Computed values

Task: estimate the DFT-r2SCAN result for nitrogen incorporated on the carbon sublattice in Zr3C2 (R-3c, #167) (25% N).
Answer: density of states within about 0.4 eV of the Fermi level 0.597 states/eV per atom

Q: What does AM05 give for HfVO4 (Pmn21)?
A: The largest spin moment on one atom is 0.784 μB.

Q: What does PW91 give for the (110) surface plane of VCo2Sn (Fm-3m, #225) (4.3 Å film)?
A: The surface energy is 1.3 J/m².

Q: What does RPBE give for HfTaSi4 (F222, #22)?
A: The density of states within about 0.4 eV of the Fermi level is 0.247 states/eV per atom.

Task: estimate the PET-OMat-S (machine-learned potential) result for arsenic incorporated on the germanium sublattice (site 3 of 3) in a sheet of germanium phosphide (GeP) (1 in 18).
Answer: substitution energy 0.7 eV

Task: estimate the DFT-PBEsol result for Si2CGe (Pmm2).
Answer: lattice constant a 3.413 Å, lattice constant b 7.087 Å and lattice constant c 9.906 Å

Q: What does r2SCAN+D3(BJ) give for HfSSe (P2/m)?
A: The lattice constant a is 6.071 Å, the lattice constant b is 3.682 Å, the lattice constant c is 6.367 Å, the density is 6.757 g/cm³, the mean distance to the nearest neighbour is 2.577 Å and the β of the conventional cell is 91.22 °.

Q: What does DFT-PBEsol give for a neutral Si-on-Ti antisite in TiIrSi (Pnma) (24-atom cell) (remark: doubtful: the average over energy may be far from the value at the Fermi level itself, and can even change the other way)?
A: The density of states within about 0.4 eV of the Fermi level is 0.639 states/eV per atom.

Q: What does PBE+D3(BJ) give for Sb substituting for Se in TeSe (P3221) (under +1.6% of biaxial strain in the (0001) plane, 1 in 12)?
A: The substitution energy is 0.2 eV.

In the lab, GaSb (F-43m) shows a formation enthalpy of -43.9 kJ/mol, or -0.227 eV/atom (zincblende, 300 K).
Q: What does r2SCAN+D3(BJ) give for gallium antimonide-I (remark: doubtful: it includes the strain energy of another functional's geometry)?
A: The formation energy is -0.2 eV per atom.

Q: What does DFT-PBEsol give for arsenic incorporated on the sulfur sublattice in Pb2SSe (P4/nmm, #129) (25% As)?
A: The lattice constant a is 4.233 Å, the lattice constant c is 12.08 Å, the mean distance from the doped site to its 6 nearest neighbours is 2.996 Å and the change in volume per atom is -0.132 %.

Task: estimate the DFT-PBEsol result for chlorine incorporated on the oxygen sublattice (5-fold site) in Ba2LaNbO6 (C2/m, #12) (16.7% Cl) (remark: doubtful: the moment doesn't fit the electron count, so bands are partly filled on this k-mesh).
Answer: net spin moment of the cell 0.726 μB and largest spin moment on one atom 0.386 μB

Q: What does DFT-PBEsol give for a (111) thin film of PtIn2 (about 15 Å thick, with Ga for the outermost In)?
A: The density of states within about 0.2 eV of the Fermi level is 0.433 states/eV per atom.

In experiments on CdTe (F-43m), the electron mass is 0.11 m_e (zincblende, 300 K).
Task: estimate the DFT-PBEsol result for sphalerite-type cadmium telluride.
Answer: mean electron effective mass 0.06 electron masses

Task: estimate the DFT-r2SCAN result for a neutral vacancy on the silicon sublattice (next to 2 Co, 2 Ni and 6 Si) in CoNi3Si8 (Cmmm, #65) (24-atom cell).
Answer: density of states within about 0.4 eV of the Fermi level 0.256 states/eV per atom

Task: estimate the WC result for the (110) surface plane of L10 NiFe (5.2 Å film).
Answer: density of states within about 0.2 eV of the Fermi level 1.029 states/eV per atom, spin polarisation near the Fermi level -56.62 % and largest spin moment on one atom 2.915 μB

Task: estimate the DFT-PBEsol result for Pt2Ni3 (C2/m).
Answer: net magnetic moment 0.6 μB per atom

Q: What does SCAN give for the (100) surface plane of Ga3Al2As3Sb2 (I-4m2, #119) (6.3 Å film) (remark: doubtful: it includes the strain energy of another functional's geometry)?
A: The surface energy is 0.7 J/m².

Task: estimate the MACE-MPA-0 (machine-learned potential) result for Ca4PSbO (I4mm, #107) (remark: without LO-TO splitting).
Answer: highest zone-center phonon frequency 375 cm⁻¹

Task: estimate the DFT-PBEsol result for Sn3WO8 (Immm).
Answer: density of states within about 0.4 eV of the Fermi level 0.229 states/eV per atom, shear modulus (Hill average) 81.23 GPa, Young's modulus (Hill average) 208.8 GPa, highest zone-centre vibration of the computed cell 674.8 cm⁻¹, Poisson's ratio (Hill average) 0.285 and longitudinal speed of sound in a polycrystal 5.989 km/s

Task: estimate the DFT-r2SCAN result for the (010) surface plane of Pb4SnS3Te2 (I4mm, #107) (9.3 Å film).
Answer: mean distance to the nearest neighbour 2.857 Å, distance between the film's outermost nuclei 6.492 Å and shortest distance between two atoms 2.699 Å

Q: What does SevenNet-l3i5 (machine-learned potential) give for the (11-20) surface of HgZnSe2 (P3m1) (6.2 Å film)?
A: The surface energy is 0.2 J/m².

Q: What does DFT-r2SCAN give for the (001) surface plane of cubic rubidium borohydride (F-43m, #216) (17.4 Å film)?
A: The ionization potential is 6.9 eV.

Q: What does r2SCAN+D3(BJ)-ATM give for silicon incorporated on the aluminum sublattice (site 2 of 3) in Be2Al3GaO8 (Pm, #6) (1 in 9) (remark: doubtful: it includes the strain energy of another functional's geometry)?
A: The substitution energy is 3.1 eV.